Computed values

RPA@r2SCAN run on CO2 [Pbcn] finished: total energy with respect to the Cmce structure = 7.86 meV/atom
LAK run on CS2 [P-3m1] (remark: doubtful: it includes the strain energy of another functional's geometry) finished: total energy with respect to the Cmce structure = 1522 meV/atom
MACE-MPA-0 (machine-learned potential) run on FeSi2 [I4/mmm] finished: total energy with respect to the Cmce structure = 190.3 meV/atom
DFT (LDA) run on CSe2 [Pa-3] finished: total energy with respect to the Cmce structure = 661.2 meV/atom
PET-OMAD-S (machine-learned potential) run on Br [Immm] (remark: doubtful: it includes the strain energy of another functional's geometry) finished: total energy with respect to the Cmce structure = 77.26 meV/atom